{"formula": "AlV2Re", "sg": "Fm-3m, cubic", "xc": "WC", "remark": "doubtful: it includes the strain energy of another functional's geometry", "energy of mixing from AlRe3 and AlV3 in the Fm-3m structure [meV/atom]": -145.1}